formula & space group & method & result \\
\hline
C$_{6}$CoMn$_{22}$ & Fm-3m, #225 & r2SCAN meta-GGA & partial DOS of Mn 3d states at E$_{F}$ per eV and Mn atom 0.56; partial DOS of Co 3d states at E$_{F}$ per eV and Co atom 0.52; partial DOS of C 2p states at E$_{F}$ per eV and C atom 0.097 \\
InIrO$_{4}$ & I4$_{1}$md, #109 & r2SCAN meta-GGA & compression modulus 206 GPa \\
Ti5WRu6 & Immm & r2SCAN meta-GGA & reflectance at 450 nm 64 %; reflectance at 550 nm 59 %; reflectance at 633 nm 57 %; reflectance at 650 nm 56 % \\
Cu4AuBi & F-43m & HSE06 hybrid DFT & bandgap calculated with spin–orbit coupling (SOC) 0.00 eV \\
CeBr8 & C2/c & r²SCAN+rVV10 & first-neighbor distance r(Br–Br) 2.54 Å; minimum Ce–Br interatomic distance 2.65 Å \\
Hf5In4Al & P4/mmm & r2SCAN meta-GGA & EFG tensor eigenvalue V$_{zz}$ for Al -2.79 ×10²¹ V/m²; asymmetry parameter η of the Al EFG tensor 0.00; magnitude of e²qQ/h at the Al site 9.89 MHz; highest NQR transition frequency for Al 2.97 MHz \\
AsTeS3 & P21/c & r²SCAN+rVV10 & electron effective mass along [010] 0.24 m₀; effective mass of electrons at an angle of 6° to the crystallographic a axis 0.29 m₀; electron effective mass at 6° from c* 3.0 m₀ \\
Mg(H$_{2}$PO$_{4}$)$_{2}$·2H$_{2}$O & P2$_{1}$/c, #14 & r²SCAN+rVV10 & hole effective mass along the b axis 12 m₀; hole eff. mass (21° from [101]) 14 m₀; hole eff. mass (11° from [10−1]) 30 m₀ \\
RbMgBe3F9 & P-6c2 & r2SCAN meta-GGA & ab-plane effective electron mass 0.64 m₀; m$_{e}$* along c 0.58 m₀ \\
Ni$_{5}$PtSe$_{8}$ & F-43m, #216 & r2SCAN meta-GGA & electronic density of states N(E$_{F}$) with SO coupling 0.48 per eV per atom \\
AuIn$_{2}$Yb & Cmcm, #63 & r2SCAN meta-GGA & plasma frequency 3.35 eV; rms band velocity at the Fermi level 4.72 ×10⁵ m/s; product of resistivity and mean free path 22.1 ×10⁻¹⁶ Ω m²; minimum unscreened plasma frequency 2.87 eV; largest principal value of ω$_{p}$ 4.08 eV; resistivity scaling figure of merit ρλ for the best axis 15.4 ×10⁻¹⁶ Ω m² \\
CaInNi & Pnma, #62 & r2SCAN meta-GGA & V/N 21.2 Å³ per atom \\
GeRu$_{5}$Sc$_{2}$Si$_{2}$ & P4/mbm, #127 & r2SCAN meta-GGA & reflectance at 450 nm 50 %; reflectance at 550 nm 44 %; reflectance at 633 nm 44 %; reflectance at 650 nm 43 % \\
P$_{2}$ScTi & R-3m, #166 & r2SCAN meta-GGA & Re(ε) at 633 nm 5.9; imaginary part of the relative permittivity at 633 nm 14 \\
NSn$_{2}$Sr$_{6}$ & P-3m1, #164 & r2SCAN meta-GGA & average spin moment m$_{s}$ per Sr site including the moments it induces 0.15 Bohr magnetons; average spin moment m$_{s}$ per N site including the moments it induces 0.11 Bohr magnetons \\
BaP$_{4}$Pd$_{2}$ & I4/mmm, #139 & r2SCAN meta-GGA & mean net atomic charge of Ba from Bader analysis 1.40 e; mean net atomic charge of Pd from Bader analysis -0.22 e; mean net atomic charge of P from Bader analysis -0.24 e \\
Al$_{4}$IrLaPd$_{2}$ & R-3m, #166 & r2SCAN meta-GGA & Re(ε) at 633 nm -1.8; imaginary part of the relative permittivity at 633 nm 13 \\
C$_{3}$H$_{2}$N$_{2}$O$_{3}$ & P2$_{1}$/c, #14 & r²SCAN+rVV10 & second-order elastic constant C$_{11}$ 25.8 GPa; second-order elastic constant C$_{12}$ 16.8 GPa; second-order elastic constant C$_{13}$ 11.6 GPa; second-order elastic constant C$_{22}$ 22.8 GPa; second-order elastic constant C$_{23}$ 8.4 GPa; second-order elastic constant C$_{33}$ 91.1 GPa \\
RbBePuSe3 & P21/m & HSE06 hybrid DFT & calculated lowest direct bandgap 2.11 eV \\
HfNa$_{4}$O$_{4}$ & P-1, #2 & r²SCAN shifted to the HSE06 gap & direct optical absorption onset E$_{onset}$ at 1 μm⁻¹ 4.91 eV; calculated absorption edge offset above E$_{g}$ 0.49 eV; direct optical absorption onset E$_{onset}$ at 10 μm⁻¹ 5.87 eV; coefficient of direct absorption for 589 nm light 0.00 per μm; η$_{max}$ of an ideal 0.5 μm thick solar cell (direct transitions only) 0.0 % \\
BaZr2Bi2 & I4/mmm & r²SCAN+rVV10 & plasma frequency 1.94 eV; rms band velocity at the Fermi level 2.87 ×10⁵ m/s; product of resistivity and mean free path 40.6 ×10⁻¹⁶ Ω m²; minimum unscreened plasma frequency 1.52 eV; largest principal value of ω$_{p}$ 2.12 eV; resistivity scaling figure of merit ρλ for the best axis 34.3 ×10⁻¹⁶ Ω m² \\
ordered Sr$_{0.5}$Ca$_{0.5}$SiP$_{2}$ & I-4, #82 & r²SCAN shifted to the HSE06 gap & long-wavelength index of refraction 2.90; ion-clamped dielectric constant 8.41; n at 589 nm 3.22; birefringence Δn at long wavelengths 0.216; Δn at 589 nm 0.245; direct optical absorption onset E$_{onset}$ at 1 μm⁻¹ 2.79 eV \\
FeF3·9H2O & R3 & r²SCAN+U+rVV10 shifted to the HSE06 gap & index of refraction at 589 nm for light polarized perpendicular to the c-axis 1.45; n$_{c}$(589 nm) 1.46 \\
GaLaRh$_{2}$Sn & P4/nmm, #129 & r2SCAN meta-GGA & Re(ε) at 633 nm 4.0; imaginary part of the relative permittivity at 633 nm 18 \\
Al$_{3}$Hf$_{2}$Ta$_{2}$ & P6/mmm, #191 & r2SCAN meta-GGA & product of resistivity and electron mean free path along the least favourable axis 28.0 ×10⁻¹⁶ Ω m² \\
AgY$_{2}$Zr & P4/mmm, #123 & r2SCAN meta-GGA & product of resistivity and electron mean free path along the least favourable axis 19.3 ×10⁻¹⁶ Ω m² \\
Al$_{4}$CaIr$_{2}$Rh & R-3m, #166 & r2SCAN meta-GGA & partial DOS of Ca 3d states at E$_{F}$ per eV and Ca atom 0.090; partial DOS of Rh 4d states at E$_{F}$ per eV and Rh atom 0.12; partial DOS of Ir 5d states at E$_{F}$ per eV and Ir atom 0.11; partial DOS of Al 3p states at E$_{F}$ per eV and Al atom 0.10 \\
H$_{5}$O$_{8}$P$_{2}$Tl & C2/c, #15 & r2SCAN meta-GGA & calculated slope of the minimum direct gap vs. ln(V/V$_{0}$) -6.30 eV; modulus of hydrostatic compression 20.2 GPa \\
LaMo2F11 & Ibam & r²SCAN+U & average spin moment m$_{s}$ per Mo site including the moments it induces 2 Bohr magnetons \\
AuBa$_{6}$In$_{2}$ & P2$_{1}$/c, #14 & r2SCAN meta-GGA & magnetization M 0.12 Bohr magnetons per atom \\
C$_{14}$H$_{10}$Cl$_{2}$O$_{2}$ & P-1, #2 & r²SCAN+rVV10 & mean net atomic charge of C from Bader analysis 0.07 e; mean net atomic charge of H from Bader analysis 0.18 e; mean net atomic charge of O from Bader analysis -1.13 e; mean net atomic charge of Cl from Bader analysis -0.25 e \\
Fe$_{2}$La$_{4}$Sn$_{5}$ & P-1, #2 & r2SCAN meta-GGA & magnetization M 0.00 Bohr magnetons per atom \\